Calculated properties

According to DFT-r2SCAN, LaMnGe2 (space group Cmcm) has a 5d-projected electron count per La site in the occupied bands of 2.2, a centre of gravity of the occupied La 5d states with respect to the Fermi energy of -2.59 eV, a 4f-projected electron count per La site in the occupied bands of 0.2, a centre of gravity of the occupied La 4f states with respect to the Fermi energy of -1.62 eV, a 3d-projected electron count per Mn site in the occupied bands of 5.6 and a centre of gravity of the occupied Mn 3d states with respect to the Fermi energy of -3.25 eV.

According to DFT-r2SCAN, Ba1 Bi1 La1 O6 Sr1 (space group Pc, #7) has a 6s-projected electron count per Bi site in the occupied bands of 1.0, an occupied Bi 6s band centre relative to the VBM of -7.93 eV, a 6p-projected electron count per Bi site in the occupied bands of 1.1, an occupied Bi 6p band centre relative to the VBM of -3.28 eV, a 2p-projected electron count per O site in the occupied bands of 5.1 and an occupied O 2p band centre relative to the VBM of -1.23 eV.

At the DFT-r2SCAN level, Cu3 Si1 Zn2 (space group P6$_{3}$/mmc, #194) shows a 3d-projected electron count per Cu site in the occupied bands of 9.8, a centre of gravity of the occupied Cu 3d states with respect to the Fermi energy of -4.01 eV, a 3d-projected electron count per Zn site in the occupied bands of 10, a centre of gravity of the occupied Zn 3d states with respect to the Fermi energy of -7.93 eV, a 3p-projected electron count per Si site in the occupied bands of 3.8 and a centre of gravity of the occupied Si 3p states with respect to the Fermi energy of -4.60 eV.

At the r2SCAN+U level, Cd1 F6 K2 Ni1 (space group Fm$\bar{3}$m, #225) shows a 2p-projected electron count per F site in the occupied bands of 5.8 and an occupied F 2p band centre relative to the VBM of -2.90 eV.

At the DFT-r2SCAN level, Ca3 Pt3 Si1 (space group C2/m, #12) shows a 5d-projected electron count per Pt site in the occupied bands of 9.3, a centre of gravity of the occupied Pt 5d states with respect to the Fermi energy of -3.31 eV, a 3p-projected electron count per Si site in the occupied bands of 3.0 and a centre of gravity of the occupied Si 3p states with respect to the Fermi energy of -3.98 eV.

At the r2SCAN+rVV10 level, C$_{20}$H$_{17}$NO (space group P$\bar{1}$, #2) shows a 2p-projected electron count per N site in the occupied bands of 3.6 and an occupied N 2p band centre relative to the VBM of -3.20 eV.

According to r2SCAN+rVV10, Ag1 Pt1 Te4 (space group P2/m, #10) has a 4d-projected electron count per Ag site in the occupied bands of 9.8, a centre of gravity of the occupied Ag 4d states with respect to the Fermi energy of -4.94 eV, a 5d-projected electron count per Pt site in the occupied bands of 8.9, a centre of gravity of the occupied Pt 5d states with respect to the Fermi energy of -4.13 eV, a 5s-projected electron count per Te site in the occupied bands of 1.9 and a centre of gravity of the occupied Te 5s states with respect to the Fermi energy of -11.67 eV.

According to DFT-r2SCAN, As1 Ni4 Sb1 (space group Imma, #74) has a 4s-projected electron count per As site in the occupied bands of 1.7, a centre of gravity of the occupied As 4s states with respect to the Fermi energy of -12.38 eV, a 4p-projected electron count per As site in the occupied bands of 3.8 and a centre of gravity of the occupied As 4p states with respect to the Fermi energy of -4.94 eV.

According to DFT-r2SCAN, PtV4S8 (space group P63/mmc) has a 5d-projected electron count per Pt site in the occupied bands of 8.5, a centre of gravity of the occupied Pt 5d states with respect to the Fermi energy of -4.29 eV, a 3d-projected electron count per V site in the occupied bands of 3.9, a centre of gravity of the occupied V 3d states with respect to the Fermi energy of -2.56 eV, a 3p-projected electron count per S site in the occupied bands of 4.4 and a centre of gravity of the occupied S 3p states with respect to the Fermi energy of -4.13 eV.

According to r2SCAN+rVV10, B1 Br6 P1 (space group Pnma, #62) has a 2p-projected electron count per B site in the occupied bands of 2.3, a 3p-projected electron count per P site in the occupied bands of 2.7, a 4p-projected electron count per Br site in the occupied bands of 5.2 and an occupied Br 4p band centre relative to the VBM of -1.93 eV.

According to DFT-r2SCAN, Au1 Ga3 Sn4 Sr2 (space group P$\bar{4}$m2, #115) has a 5s-projected electron count per Sn site in the occupied bands of 1.4, a centre of gravity of the occupied Sn 5s states with respect to the Fermi energy of -7.47 eV, a 5p-projected electron count per Sn site in the occupied bands of 2.9 and a centre of gravity of the occupied Sn 5p states with respect to the Fermi energy of -3.18 eV.

At the DFT-r2SCAN level, Hf1 In1 Ti1 Zr1 (space group P4/nmm, #129) shows a 5d-projected electron count per Hf site in the occupied bands of 3.0, a centre of gravity of the occupied Hf 5d states with respect to the Fermi energy of -1.53 eV, a 4d-projected electron count per Zr site in the occupied bands of 3.2, a centre of gravity of the occupied Zr 4d states with respect to the Fermi energy of -1.54 eV, a 3d-projected electron count per Ti site in the occupied bands of 2.8 and a centre of gravity of the occupied Ti 3d states with respect to the Fermi energy of -1.07 eV.

According to DFT-r2SCAN, Au4 P2 Sr3 (space group C2/m, #12) has a 5d-projected electron count per Au site in the occupied bands of 9.8, a centre of gravity of the occupied Au 5d states with respect to the Fermi energy of -4.75 eV, a 3p-projected electron count per P site in the occupied bands of 4.4 and a centre of gravity of the occupied P 3p states with respect to the Fermi energy of -3.04 eV.

According to DFT-r2SCAN, Ba3 Ir1 O9 Ru2 (space group R$\bar{3}$m, #166) has a 2p-projected electron count per O site in the occupied bands of 5.0 and a centre of gravity of the occupied O 2p states with respect to the Fermi energy of -4.08 eV.

According to DFT-r2SCAN, Pd14CuGa (space group Amm2) has a 4p-projected electron count per Ga site in the occupied bands of 2.1 and a centre of gravity of the occupied Ga 4p states with respect to the Fermi energy of -3.92 eV.

According to DFT-r2SCAN, In4 La5 Mg4 (space group I4/m, #87) has a 5d-projected electron count per La site in the occupied bands of 2.2, a centre of gravity of the occupied La 5d states with respect to the Fermi energy of -1.29 eV, a 4f-projected electron count per La site in the occupied bands of 0.1, a centre of gravity of the occupied La 4f states with respect to the Fermi energy of -0.83 eV, a 5s-projected electron count per In site in the occupied bands of 1.3 and a centre of gravity of the occupied In 5s states with respect to the Fermi energy of -5.49 eV.